DFT results

- chalcopyrite-type ZnSnSb<sub>2</sub>: HSE06 formation enthalpy -0.12 eV per atom
- Zr<sub>3</sub>TiTe<sub>8</sub> (R-3m), freestanding sheet, 2L: r2SCAN+SOC calculated band gap 0.00 eV
- PtNiZn3 (C2/c), (001) surface, 8.6 Å film: HSE06 calculated band gap 0.00 eV
- VRh<sub>2</sub>Ga (P4/mmm), neutral Ga monovacancy, supercell of 32 atoms: r2SCAN DOS within ~0.4 eV of E<sub>F</sub> 0.735 states/eV per atom
- Sn2Ge3S2Se3 (Cm): MACE-MPA-0 (machine-learned potential) formation enthalpy -0.29 eV per atom
- La2Cu3Ga6 (P31m), neutral Cu-on-Ga antisite (3-fold site), 33-atom cell: r2SCAN+SOC DOS within ~0.4 eV of E<sub>F</sub> 0.481 states/eV per atom
- AlBN<sub>2</sub> (Imm2), In-for-B substitution (site 3 of 3), dopant: In, 12.5%: rev-vdW-DF2 calculated max. energy gap near E<sub>F</sub> 2.142 eV, calculated energy separation between the highest filled and lowest empty states 2.142 eV
- Ge<sub>4</sub>Si<sub>3</sub> (Imm2), P-for-Si substitution (site 6 of 6), substituted fraction x = 1/12: r2SCAN energy of substitution 0.62 eV
- Mg<sub>2</sub>Y (I4<sub>1</sub>/amd), (001)-oriented surface, 13.8 Å thick film: mBEEF DOS within ~0.2 eV of E<sub>F</sub> 0.930 states/eV per atom
- Hf<sub>3</sub>InP (Cmcm): r2SCAN ρ 10.92 g/cc, ⟨d<sub>NN</sub>⟩ 2.590 Å, unit-cell parameter a 3.590 Å, lattice constant b 11.86 Å, unit cell dimension c 9.735 Å, mean interatomic distance between indium and its 8 nearest neighbouring atoms 3.032 Å
- Sc<sub>4</sub>TiIn<sub>5</sub> (P4/mmm), (110)-oriented surface, 8.8 Å thick film: r2SCAN ⟨d<sub>NN</sub>⟩ 3.053 Å, vertical distance between the film's topmost and bottommost nuclei 6.884 Å, shortest interatomic distance 2.851 Å
- Ti<sub>4</sub>FeZn (P4/mmm): HSE06 DOS within ~0.4 eV of E<sub>F</sub> 0.493 states/eV per atom
- Nb<sub>3</sub>B<sub>2</sub> (P4/mbm): LDA DOS within ~0.4 eV of E<sub>F</sub> 0.319 states/eV per atom
- Y2LuScO6 (P-6m2): SCAN+rVV10 (remark: doubtful: it includes the strain energy of another functional's geometry) formation enthalpy -3.93 eV per atom
- PtPd<sub>4</sub>Cu<sub>4</sub> (I4/mmm), (001)-oriented surface, 3.7 Å thick film: EAM (force field) γ<sub>surf</sub> 1.82 J m⁻²
- tellurobismuthite (Bi<sub>2</sub>Te<sub>3</sub>), Se-for-Bi substitution, dopant: Se, 25%: HSE06 calculated energy separation between the highest filled and lowest empty states 0.000 eV
- monazite-type LaAsO4 (P21/c): GW (G₀W₀@r2SCAN) calculated max. energy gap near E<sub>F</sub> 7.159 eV, calculated energy separation between the highest filled and lowest empty states 7.159 eV
- L12 VPt<sub>3</sub>, Hf-for-Pt substitution, substituted fraction x = 1/24: r2SCAN DOS within ~0.4 eV of E<sub>F</sub> 0.820 states/eV per atom, spin polarization near the Fermi level 65.49 %, total magnetization of the cell 13.53 μB, largest local magnetic moment (spin contribution) 1.877 μB
- Ga4TeSeS2 (Pm, #6), two-dimensional (2D) nanosheet, 1-layer-thick film: PET-OMat-S+D3(BJ) (machine-learned potential) cleavage energy 0.28 J m⁻²
- SnGe<sub>2</sub>Si<sub>3</sub>N<sub>8</sub> (Imm2), neutral N monovacancy (next to 1 Ge and 3 Si), supercell of 28 atoms: r2SCAN average outward relaxation of the first-neighbor shell around the defect 0.051 Å, maximum host-atom displacement 0.133 Å
- Ta2SbO7F (Cmmm): HSE06 calculated band gap 3.26 eV
- MnHgC<sub>4</sub>N<sub>4</sub>S<sub>4</sub> (P1): Hartree-Fock largest local magnetic moment (spin contribution) 4.447 μB
- Ga<sub>6</sub>Al<sub>2</sub>N<sub>5</sub>P<sub>3</sub> (Cm), As-for-P substitution (site 3 of 3), substituted fraction x = 1/6: PBEsol energy of substitution 0.75 eV
- VPt<sub>3</sub>S<sub>4</sub>Se<sub>4</sub>, freestanding sheet: HLE17 (remark: doubtful) valence band maximum below the vacuum level 7.21 eV
- VN (I41md), (110) surface, 4.7 Å film: LDA (remark: doubtful: it includes the strain energy of another functional's geometry) γ<sub>surf</sub> 3.84 J m⁻²
- V<sub>2</sub>O<sub>5</sub> (P-1), Lu-for-vanadium substitution (5-fold site), substituted fraction x = 1/8: TPSSh (remark: doubtful: the moment doesn't fit the electron count, so bands are partly filled on this k-mesh) calculated max. energy gap near E<sub>F</sub> 1.357 eV, calculated energy separation between the highest filled and lowest empty states 0.000 eV, total magnetization of the cell 1.25 μB, largest local magnetic moment (spin contribution) 0.892 μB [experiment: undoped V2O5 (Pmmn): band gap 2.35 eV]
- SiBiTe3 (R-3): rVV10 C<sub>13</sub> 15.81 GPa, C<sub>33</sub> 29.77 GPa, C<sub>44</sub> 12.47 GPa, Poisson's ratio (Voigt–Reuss–Hill average) 0.279
- Pt<sub>4</sub>Ag (C2/m), (001)-oriented surface, 17.9 Å thick film: r2SCAN vacuum work function 5.77 eV
- B3 BeSe, Sn-for-Se substitution, substituted fraction x = 1/27: r2SCAN+rVV10 total magnetization of the cell 2 μB, largest local magnetic moment (spin contribution) 0.346 μB
- KNaTl2Cl8 (I-4): r2SCAN conduction-band effective mass 0.59 m0
- CoCuIn<sub>3</sub> (P3m1), Sn-for-In substitution (next to 3 Co and 3 Cu), substituted fraction x = 1/18: SG4 DOS within ~0.4 eV of E<sub>F</sub> 0.417 states/eV per atom
- ScPd<sub>6</sub>Sb (P4/mmm), Ga-for-Sb substitution, substituted fraction x = 1/4: r2SCAN+SOC (remark: doubtful: it includes the strain energy of another functional's geometry) energy of substitution -0.47 eV